Calculated properties

SrAl2SiO3N2 [P212121]; r2SCAN; formation energy: -2.55 eV/atom
monoclinic BaBeSiO₄ [Cm, No. 8]; r2SCAN, quasi-harmonic to first order; mean linear thermal expansion at 300 K by r2SCAN: 10.6 10⁻⁶/K; mean linear thermal expansion from 300 to 1000 K by r2SCAN: 12.2 10⁻⁶/K; mean Grüneisen parameter at 300 K by r2SCAN: 1.44; thermal pressure coefficient at 300 K by r2SCAN: 2.87 MPa/K
Sc3Cu4Ge4 [Immm]; Meep, on r2SCAN; wire-grid extinction ratio at 365 nm: 31.6 dB; wire-grid transmittance at 365 nm: 66 %
chalcopyrite ZnGeP2 [I-42d]; HSE06, on the structure from r2SCAN+rVV10, of the electrons alone, at long wavelengths; refractive index in HSE06: 3.104; birefringence in HSE06: 0.032 [experiment: refractive index 3.14 (at 2300 nm), size of the birefringence 0.039 (single crystal, positive uniaxial)]
monoclinic Ba₃P₁₄ [P2₁/c, No. 14]; perturbation theory (r2SCAN); electronic permittivity, as AMSET was given it: 6.7
tetragonal MgZr₄N₅ [I4/m, No. 87]; r2SCAN; width of the clear window above the lowest plasmon: 0.66 eV; width of the hyperbolic range of photon energy: 0.00 eV; chroma C*: 50; lightness L*: 86; redness a*: -8; yellowness b*: 50
orthorhombic RaZnOSe [Cmcm, No. 63]; HSE06; lattice thermal conductivity in its best direction at 300 K by the Boltzmann equation in HSE06: 2.61 W/(m K)
Sn6SiO8 [P63mc], (11-20) surface; r2SCAN; surface energy: 0.31 J/m2